Calculated properties

Within r2SCAN, a Ga atom (neighbours O at 1.89, 1.91, 1.93 and 2.09 Å; H at 1.62 Å; nearest metal Ga at 3.08 Å; 1.62 Å from the defect) at interstitial H (charge -1; as H on metal; nearest metals Ga at 1.6 Å, Ga at 2.3 Å, Ga at 2.8 Å, Ga at 2.9 Å and Zn at 3.0 Å) in amorphous Ga-Zn oxide (Ga:Zn = 5:1) (remark: not checked against measurements; a learned potential made the glass; usually not the lowest form at this charge; without the cell's charged background, about 0.2 eV higher per unit of positive charge; with the core hole its sign may differ) is found to have an initial-state Ga 1s core-level shift (CLS) from the mean Ga binding energy in the defect-free film of -0.27 eV and a ΔE_B(Ga 1s, initial state) with respect to the same site in the defect-free cell of -0.66 eV.

Pt on Si's site in Si2CN4 (space group Aea2) was studied in HSE06 (remark: spin-orbit coupling matters here, and is left out; less sure for a partly filled d or f shell; the host's gap may be too narrow), where its (0/1+) thermodynamic transition level above the valence band edge equals 0.62 eV, its (0/1+) thermodynamic transition level below the conduction band edge equals 5.16 eV, its (1-/0) thermodynamic transition level above the valence band edge equals 2.17 eV, its (1-/0) thermodynamic transition level below the conduction band edge equals 3.62 eV, its (2-/1-) thermodynamic transition level above the valence band edge equals 3.51 eV and its (2-/1-) thermodynamic transition level below the conduction band edge equals 2.28 eV.